At the r²SCAN+rVV10 level, orthorhombic KLiBa2Ag2Po2Te4 (#59) shows a ρ of 6.42 g/cm3, an E_compound − E_competing phases of -14 meV atom⁻¹, an atomization energy per atom of 3.42 eV atom⁻¹ and a D(E_F) of 0.07 per eV per atom.
According to Boltzmann equation in r²SCAN+U, orthorhombic VO (#59) (temperature: 300) (remark: without scattering by spins) has an isotropically averaged lattice contribution to the thermal conductivity at 300 K (DFT+U, r2SCAN functional) of 59.8 W/(m K), a smallest principal value of the lattice thermal conductivity tensor at 300 K from the Boltzmann transport equation with r²SCAN+U of 51.81 W/(m K) and a ratio of κ_ph along the most conductive direction to that along the least conductive (300 K, Boltzmann equation, r²SCAN+U) of 1.35.
At the r²SCAN level, the (21-1) surface of Ta2TeO8 (P21/c) shows a specific surface energy of 1.16 J/m².
According to Boltzmann equation in r²SCAN+rVV10, Al2SnTe (I-42d) has a wave-like tunneling fraction of the lattice thermal conductivity at 300 K from the Boltzmann transport equation with r2SCAN of 0.84 %, a ratio of κ_L in the most conductive direction to that in the least conductive at 300 K (Boltzmann transport, r²SCAN) of 1.16, a minimum over directions of the lattice thermal conductivity κ_l at 300 K from r2SCAN Boltzmann transport of 16.67 W/(m K), an average relative linewidth ⟨Γ/ω⟩ at 300 K from the r2SCAN phonon Boltzmann equation of 0.69 % and an isotropically averaged lattice contribution to the thermal conductivity at 300 K (vdW-corrected r2SCAN) of 18.4 W/(m K).
According to r²SCAN+rVV10, α-GaGeTe has a calculated bandgap of 0.53 eV.
At the AMSET without the carriers' screening of phonons (r²SCAN's bands fitted to HSE06's, with spin-orbit coupling) level, monoclinic BaLaThCu3Sb4 (#9) (temperature: 300, bands: hse06, carriers: holes, doping: 19) shows a μ_p at 300 K from AMSET of 133 cm2/V·s, an AMSET hole mobility along the second-best axis at 300 K of 137 cm2/V·s, a Fröhlich scattering fraction for holes in the impurity-free crystal at 300 K of 95 %, an intrinsic hole–polar-phonon scattering rate at 300 K of 19.0 per ps, an AMSET carrier mobility at a p-type doping level of 10¹⁹ cm⁻³ and T = 300 K of 96 cm2/V·s and a σ (p = 10¹⁹ cm⁻³, 300 K, AMSET) of 153 S/cm.
At the phonons alone in r²SCAN, at 300 K level, orthorhombic YB2C4 (#65) (spin-orbit: if heavy) shows a phonon-limited electrical resistivity at 300 K of 13.22 micro-ohm cm and an electron MFP at 300 K (r²SCAN, incl. SOC correction if any) of 16.2 nm.
At the HSE level, monoclinic Ag2InGaTe2Se2 (#7) shows a calculated bandgap of 1.27 eV.
According to r²SCAN with the gap of HSE06, with independent particles, wurtzite InSb has a thin-film extinction coefficient (k) at λ = 365 nm of 2.95 and an optical constant n of the film at a wavelength of 365 nm of 3.68.
According to r²SCAN, tetragonal Ag4AsSe4Cl (#85) has a ρ of 5.79 g/cm3, an E_compound − E_competing phases of 25 meV atom⁻¹ and an atomization energy per atom of 2.78 eV atom⁻¹.
At the r²SCAN level, MgBeSiO4 (Pnma) shows a calculated direct gap E_g^dir of 5.48 eV.
At the GW (G₀W₀@r²SCAN) level, rhombohedral BC2N (#160) shows a calculated bandgap of 5.59 eV. Experiment gives BC2N (phase not stated) a band gap of 2.0 eV.
At the r²SCAN level, orthorhombic Sc2O3 (#38) shows a total (electronic + ionic) dielectric constant of 12.5. Experimentally, Sc2O3 (bixbyite, Ia-3) has a static permittivity of 14.
At the Slack's formula on r²SCAN's elastic constants level, Cs3SrSiS4I (P21/c) shows a κ_L (Slack, 300 K) of 0.2 W/(m K).
According to r²SCAN with the coupling to phonons, Pd6Ag2P (Fm-3m) has a r2SCAN electronic specific heat coefficient γ, including any spin-orbit correction of 9.32 mJ/(mol K²).
At the r²SCAN level, a (203) slab of tetragonal ZnPtO2 (#115) shows a specific surface energy of 1.33 J/m².
At the r²SCAN level, the (011) surface of CaGdTiTaO7 (Imma) shows a specific surface energy of 1.29 J/m².
According to r²SCAN+rVV10, rhombohedral Ge3Sb4Te3 (#160) has a magnetic moment per atom of 0.00 μB per atom.
At the r²SCAN level, hexagonal Y2ScN2Cl (#194) shows a volume per atom of 15.8 Å³/atom.
At the r²SCAN+rVV10 level, tetragonal CuIn2AsTe2 (#119) shows a ρ of 5.90 g/cm3, an E_compound − E_competing phases of 2 meV atom⁻¹ and an atomization energy per atom of 3.25 eV atom⁻¹.
At the r²SCAN level, a (10-12) slab of hexagonal Sr2IrIn2As3 (#187) shows a specific surface energy of 0.79 J/m².
According to r²SCAN, a (20-1) slab of monoclinic Cs2LiBiO3 (#11) has a specific surface energy of 0.14 J/m².
According to PBE0, cubic Ra2LuTaO6 (#225) has a high-frequency dielectric constant ε_∞ of 4.15, a lowest zone-centre optical mode frequency of 88 cm^-1 and a highest zone-centre phonon wavenumber with the longitudinal-optical (LO) correction of 805 cm^-1.
According to r²SCAN+rVV10, orthorhombic CsDyCdTe3 (#63) (remark: 4f moments left out) has a magnetic moment per atom of 0.00 μB per atom.